crystal, symmetry, theory, remark, result
AlNbTiC, P63mc, DFT-r2SCAN, "metallic, and in good metals electrons carry most of the heat", electron thermal conductivity k_e at room temperature (WF law) 39 W m-1 K-1; bulk-to-shear modulus ratio 1.35; compressional wave velocity 7.97 km s⁻¹; transverse elastic wave velocity v_t 4.87 km s⁻¹; mean sound velocity v_m 5.38 km s⁻¹; Debye temperature (Θ_D) 662 K; minimum lattice thermal conductivity κ_min 1.7 W m-1 K-1
PdP3O9, P-1, DFT-r2SCAN, -, magnetization 0.064 T
Zr3Hf4ScN8, R-3m, DFT-r2SCAN, -, average QTAIM charge of Sc 1.74 e; average QTAIM charge of Hf 2.12 e; average QTAIM charge of Zr 1.91 e; average QTAIM charge of N -1.99 e
PdPbF4, I4/mcm, DFT-r2SCAN, -, 2p-projected electron count per F site in the occupied bands 5.6; mean energy of the filled fluorine 2p states measured from the valence band edge -4.43 eV
BaRh6Bi4, P-6m2, DFT-r2SCAN, -, ε_1 at 633 nm 1.1; imaginary dielectric function ε_2(633 nm) 23
Np3CrNa4N8, C2/m, DFT-HSE06, -, calculated band-gap energy 1.03 eV
ZnPd4Ba2Sb3, P-4m2, DFT-r2SCAN, -, orbital-resolved DOS at E_F for Ba 5d (eV⁻¹ per Ba atom) 0.51; orbital-resolved DOS at E_F for Pd 4d (eV⁻¹ per Pd atom) 0.33; orbital-resolved DOS at E_F for Zn 3d (eV⁻¹ per Zn atom) 0.005; orbital-resolved DOS at E_F for Sb 5s (eV⁻¹ per Sb atom) 0.030; orbital-resolved DOS at E_F for Sb 5p (eV⁻¹ per Sb atom) 0.60
Ta4Ir5Al, Pmmm, DFT-r2SCAN, -, first-neighbor distance r(Ir–Al) 2.73 Å; first-neighbor distance r(Ta–Ir) 2.77 Å